An O atom (bonded to 2 In and 1 Ga; 3.96 Å from the defect) at interstitial H (charge -1; as H on metal; nearest metals In at 1.8 Å, Zn at 2.0 Å, Zn at 2.5 Å, Ga at 3.2 Å and Zn at 3.2 Å) in a-InGaZnO4 model prepared by cooling at 270 K/ps was studied in r2SCAN (remark: not checked against measurements; a learned potential made the glass; usually not the lowest form at this charge; includes a lasting rearrangement of the glass; without the cell's charged background, about 0.2 eV higher per unit of positive charge; with the core hole its sign may differ), where its ΔE_B(O 1s, initial state) with respect to the pristine-film O average equals 0.05 eV and its initial-state contribution to the O 1s binding energy shift, referenced to the same atom with no defect present equals -0.05 eV.